Simulation summary

When Li2MgHgSb2 (space group P-4m2, #115) is calculated with r2SCAN, the hole mass (harmonic mean over directions) is 0.123 m_e.

We ran r2SCAN on SrCu2Se2 (space group I4/mmm, #139) (remark: without LO-TO splitting) and found that its highest zone-center phonon is 188 cm⁻¹.

When BaMgLi2V2O8 (space group P-3, #147) is calculated with r²SCAN+D3(BJ)-ATM, the formation energy is -2.9 eV per atom.

We ran HSE06 on Sr4O2IBr3 (space group Cm, #8) and found that its computed band gap is 4.7 eV.

When RbKZnSn (space group P21/m, #11) (biaxially strained by +3.6% in the (001) plane) is calculated with CHGNet 0.3.0+D3(BJ) (machine-learned potential) (remark: doubtful: it relaxed to a cell whose proportions differ from the given one's by over 8%), the volume is 36 Å³ per atom.

When In2GaP3 (space group P3m1) (-1.5% biaxial strain in the (0001) plane) is calculated with r2SCAN (remark: without LO-TO splitting), the highest zone-center phonon is 369 cm⁻¹.

We ran PBEsol on SrBiF5 (space group C2/c) and found that its electron effective mass is 1.35 electron masses.

When kesterite-type CZGS (biaxially strained by +1% in the (100) plane) is calculated with r²SCAN+rVV10, the volume is 18 Å³ per atom.

When magnesium hexafluorostannate (space group Fm-3m, #225) is calculated with PET-MAD-S 1.6 (machine-learned potential), the volume is 15 Å³ per atom.

When Ge3C (space group P63mc) is calculated with r2SCAN, the volume is 17 Å³ per atom.

When HfIr2Si2 (space group I4/mmm, #139) is calculated with r2SCAN, the density of states within about 0.2 eV of the Fermi level is 0.297 states/eV per atom.

We ran PBEsol on BeZnSn2As4 (space group I-42m, #121) (remark: without LO-TO splitting) and found that its highest zone-center phonon is 499 cm⁻¹.

When Al5P2As2Sb (space group I-4m2, #119) is calculated with PBEsol, the computed band gap is 0.8 eV.

When KNa2BiO4 (space group I-42m, #121) is calculated with HSE06, the formation energy is -1.3 eV per atom.

When BaSrH3Br (space group C2/m, #12) is calculated with WC (remark: doubtful), the electron effective mass is 0.51 electron masses.

When AgLiCdSiS4 (space group I-4) is calculated with PBEsol, the formation energy is -0.7 eV per atom.

We ran r2SCAN on Li2NaTaS4 (space group P-42m, #111) (biaxially strained by +1.5% in the (001) plane) and found that its lattice constant a is 6.176 Å, its lattice constant c is 6.853 Å, its density is 2.199 g/cm³, its mean distance to the nearest neighbour is 2.415 Å, its shortest distance from Li to its first shell of neighbours is 2.544 Å and its longest distance from Li to its first shell of neighbours is 2.544 Å.

When MgRh2PdB (space group P4/mmm, #123) is calculated with HSE06, the lowest optical phonon at the zone centre (negative if imaginary) is 86.43 cm⁻¹.

We ran PBEsol on Ba3ZrAl2O9 (space group P-3m1) and found that its bulk modulus is 151 GPa.

We ran PBEsol on YPdAgGe2 (space group I-4m2, #119) and found that its elastic constant C33 is 183.9 GPa, its elastic constant C44 is 49.21 GPa, its Poisson's ratio (Hill average) is 0.332, its longitudinal speed of sound in a polycrystal is 4.614 km/s, its transverse speed of sound in a polycrystal is 2.316 km/s and its elastic Debye temperature is 293.3 K.

We ran optB88-vdW on Rb5NaH6 (space group P-62m, #189) and found that its electron effective mass is 0.62 electron masses.

We ran r²SCAN+D3(BJ) on Ga2SeS (space group R3m) (-1% uniaxial strain along [1-100]) and found that its lowest optical phonon at the zone centre (negative if imaginary) is 19.72 cm⁻¹.

When ScNb2Si (space group P4/mmm) (on the lattice of ScNb2Al) is calculated with HISS (remark: doubtful), the mean Fermi velocity is 3.691 10⁵ m/s.

We ran PBEsol+SOC on Li4CuNI2 (space group Immm, #71) (remark: doubtful: the result may owe much to the strain of another method's geometry) and found that its computed band gap is 1.2 eV.